Computed values

Q: What does RPBE give for Ru diffusion along the fcc Cu Σ3[1-10](111) STGB (remark: the same calculation in r2SCAN missed its lab check)?
A: The energy difference between substitutional Ru and the most stable state of Ru there is 0.00 eV and the substitutional ruthenium–copper vacancy pair energy relative to the most stable ruthenium state there is 1.01 eV.

Q: What does r2SCAN meta-GGA give for Ru interface diffusion at the Rh(111) ∥ TaN(0001) CSL interface (WC-type TaN, Ta termination) (16:13 coincidence cell, rotation angle 13.9°, TaN strained by 1.5% and 1.5%) (remark: this method missed its lab check; an idealized interface)?
A: The energy difference between substitutional Ru and the most stable state of Ru there is 0.00 eV and the substitutional ruthenium–rhodium vacancy pair energy relative to the most stable ruthenium state there is 1.33 eV.